Simulation summary

r2SCAN+rVV10 run on hydroxylated (101) surface of α-cristobalite SiO2, 4.9 OH nm⁻², all single silanols, reaction O-Zr(NMe2)3* + NH2 → O-Zr(NMe2)2(NMeCH2)* + NH3 (hydrogen abstraction by a radical; following O-H* + Zr(NMe2)4 → O-Zr(NMe2)3* + HNMe2; the grafted Zr is bonded to one O and one OH of the surface), surface supercell of 1.63 nm² (remark: the starting surface has a lower form) finished: R(N-H) in the transition-state geometry, new bond = 1.63 Å, d(C–H) at the TS (bond cleaved) = 1.16 Å, lower bound on the imaginary vibrational wavenumber of the transition state = 125 cm-1